First-principles data

O_N near the Si<sub>3</sub>N<sub>4</sub>/Al<sub>0.25</sub>Ga<sub>0.75</sub>N polar-face interfaces, 4.1 Å into the Al0.25Ga0.75N from interface 1, the metal face, (0001), of Al0.25Ga0.75N against Si3N4
functional: HISS
remark: one site in one model; shallow levels aren't counted
stable charge with the Fermi level at the VBM of Al0.25Ga0.75N: 1 e
stable charge with the Fermi level at the CBM of Al0.25Ga0.75N: -1 e

N_O near the SiO<sub>2</sub>/Al<sub>0.25</sub>Ga<sub>0.75</sub>N polar-face interfaces, 2.2 Å into the amorphous SiO2 from interface 1, the metal face, (0001), of Al0.25Ga0.75N against SiO2, at a site bonded to 2 Si
functional: TASK
remark: one site in one model; shallow levels aren't counted; includes a wider rearrangement of the stack
stable charge with the Fermi level at the VBM of Al0.25Ga0.75N: 2 e
stable charge with the Fermi level at the CBM of Al0.25Ga0.75N: -1 e